Computed values

PBEsol run on InKH2 in Cmcm finished: bulk modulus B = 16 GPa
HSE06 run on Na2RbH3 in Immm, +1.5% uniaxial strain along [001] finished: theoretical E_g^dir = 4.135 eV, E_strained − E_unstrained = 0.387 meV atom⁻¹, longitudinal stress in uniaxial tension (+) or compression (−) = 0.442 GPa
HSE06 run on Ga in Cmcm finished: density of electronic states g(E) within roughly 0.2 eV on either side of the Fermi level = 0.322 states/eV per atom, ⟨v_F⟩ = 14.96 10⁵ m/s
r2SCAN run on Sn2Sb2Te5 in Cm (remark: without LO-TO splitting) finished: top zone-centre optical mode = 134 cm-1
r2SCAN+D3(BJ) run on yttrium(III) sulfide in P-3m1 finished: maximum zone-centre vibrational frequency of the computational cell = 313.1 cm-1
HSE06 run on ordered ZnS0.75Te0.25 in R3m, -4.5% uniaxial strain along [0001] finished: theoretical band gap = 1.43 eV
HSE06 run on rhombohedral lanthanum gallate finished: ΔH_f = -2.80 eV atom⁻¹
HSEsol run on MgPd5 in P-62m finished: V/N = 14.7 Å3/atom
r2SCAN+D3(BJ)-ATM+SOC run on ordered AgScS1.5Se0.5 in C2 finished: theoretical E_g^dir = 2.299 eV
SevenNet-l3i5 (machine-learned potential) run on K2CsBr3 in I4/mmm finished: lowest q = 0 optical phonon frequency ν_opt (minus sign if imaginary) = 18.52 cm-1
SG4 run on AlGa5Sb6 in P3m1 (remark: doubtful: it includes the strain energy of another functional's geometry) finished: ΔH_f = -0.07 eV atom⁻¹
r2SCAN run on chalcopyrite magnesium germanium arsenide finished: theoretical E_g^dir = 1.194 eV